Computed values

amorphous SiO2 surface bearing 4.1 OH groups per nm², reaction O-H* + AlHMe2 → O-AlHMe* + CH4 (AlHMe2 = hydridodimethylaluminium), supercell area of 1.45 nm²
functional: rev-vdW-DF2//r2SCAN+rVV10
remark: r2SCAN+rVV10 missed its lab check on barriers; one patch of a glass that a learned potential made; the slab has a lower form
barrier height measured from the adsorbed state: 0.34 eV
E_TS − E(separated reactants): -0.86 eV

bare Ru(0001), reaction Cu(hfac)2 → C10HCuF12O4* + H* (by C-H scission; Cu(hfac)2 = bis(hexafluoroacetylacetonato)copper), 1.57 nm² cell
functional: r2SCAN+rVV10
remark: this method missed its lab check on barriers; crowded by its periodic images; the adsorbed molecule has a nearly broken bond
barrier height measured from the adsorbed state: 1.56 eV

Si(110):H with one Si–H bond per top-layer atom, reaction Si-H* + Hf(MeCp)2Me(OMe) → Si-Hf(MeCp)2Me* + MeOH (Hf(MeCp)2Me(OMe) = methoxo(methyl)bis(methylcyclopentadienyl)hafnium), supercell area of 1.25 nm²
functional: ωB97M-V//r2SCAN+rVV10
remark: r2SCAN+rVV10 missed its lab check on barriers; a lower path may exist; the saddle may be that of another motion
barrier height measured from the adsorbed state: 2.23 eV
E_TS − E(separated reactants): 1.52 eV

bare TiN(100), reaction MoCl5 → MoCl4* + Cl* at a full inhibitor layer of octylphosphonic acid (bound by OctPO3H2 → PC8H18O3* + ½ H2; 5.0 per nm²), 1.78 nm² cell
functional: optB88-vdW//r2SCAN+rVV10
remark: not checked against measurements; an unconfirmed saddle; the adsorbed precursor is ionized, so this holds only at about one per cell
barrier height measured from the adsorbed state: 1.16 eV